bare Ru(0001) versus amorphous InGaZnO4 with 6.9 OH per nm², initial uptake of bis(ethylcyclopentadienyl)ruthenium after the inhibitor (dimethylamino)trimethylsilane (100 Pa; a full layer wherever it stays), precursor at 10 Pa
functional: transition-state theory on optB88-vdW//r2SCAN+rVV10 (no better than guessing on published processes)
remark: r2SCAN+rVV10 missed its lab check on sticking probabilities; first steps on ideal surfaces, not a film's selectivity; one patch of a glass that a learned potential made; the slab has a lower form; this approach missed its lab check on selectivity; uptake on InGaZnO4 may be too low; uptake on Ru(0001) is rough
log10 of the uptake rate ratio of Ru(0001) to InGaZnO4 at 150 °C: 52.5
log10 of the uptake rate ratio of Ru(0001) to InGaZnO4 at 250 °C: 42.5
log10 of the uptake rate ratio of Ru(0001) to InGaZnO4 at 350 °C: 35.7